First-principles data

Calculations on SrPd₄Ga₂Al [R3̄m] with r²SCAN yield a states at the Fermi level per eV per atom of its element (Sr 4d) of 0.64, a states at the Fermi level per eV per atom of its element (Pd 4d) of 0.23, a states at the Fermi level per eV per atom of its element (Ga 4s) of 0.078, a states at the Fermi level per eV per atom of its element (Ga 4p) of 0.48 and a states at the Fermi level per eV per atom of its element (Al 3p) of 0.26.